## CsAlS2 (space group #140)
DFT (r2SCAN) results
ΔH_f: -1.41 eV per atom